GGA-PBE run on Cd2SnGeO6 [R3, #146], at the lattice parameters of Zn2SnGeO6 finished: calculated smallest valence-to-conduction band gap at the same k-point = 1.368 eV
r²SCAN run on CoGa3 [P42/mnm] finished: electronic density of states near the Fermi level (within about 0.4 eV) = 0.359 states/eV per atom
mBJ run on LaScO3 [P-3m1, #164], at the lattice parameters of LaYO3 finished: orientationally averaged effective hole mass (harmonic average) = 3.572 m_0
revPBE run on simple cubic As finished: electronic density of states near the Fermi level (within about 0.2 eV) = 0.447 states/eV per atom, Fermi velocity averaged over the Fermi surface = 15.61 10⁵ m/s
GGA-PBE run on Ta3Co8Al [R3m, #160] finished: volumetric mass density = 11.56 g cm⁻³, nearest-neighbor distance averaged over all atoms = 2.477 Å, cell length a = 4.728 Å, lattice constant c = 23.18 Å, mean Ta-site bond distance (CN = 16) = 2.807 Å
GW (G₀W₀@PBEsol) run on BAl2N3 [P3m1] finished: calculated smallest valence-to-conduction band gap at the same k-point = 5.588 eV
GGA-PBE run on GaScN2 [Pmc21, #26], at the lattice parameters of GaAlN2 finished: nearest-neighbor distance averaged over all atoms = 1.902 Å, mean Sc-site bond distance (CN = 4) = 1.998 Å
DFT-LDA run on Ge2Sc2Te5 [P-3m1, #164] finished: orientationally averaged effective hole mass (harmonic average) = 0.808 m_0
HSE run on Zn4S3O [P3m1, #156] finished: calculated electronic band gap = 2.03 eV
r²SCAN run on Ta3W3C4 [P3m1, #156] finished: electronic density of states near the Fermi level (within about 0.4 eV) = 0.414 states/eV per atom
GGA-PBEsol run on Sn3SO6, two-dimensional structure, at the lattice parameters of Pb3SO6 finished: nearest-neighbor distance averaged over all atoms = 1.863 Å, thickness between the outermost atoms = 6.150 Å, average distance from the Sn site to its first coordination shell = 2.424 Å
SevenNet-0 (machine-learned potential) run on ThSbTe [P4/nmm, #129] finished: formation energy per atom = -1.07 eV atom⁻¹